First-principles data

single Cu adatom on Cu(100) with a 3:1 Cu:Ru mixed surface layer by r2SCAN+rVV10 (remark: this method missed its lab check on metal adatoms; the slab's magnetism may be an artefact; the added element's arrangement is assumed) -> ΔE_ads from the free atom (negative = exothermic) -3.611 eV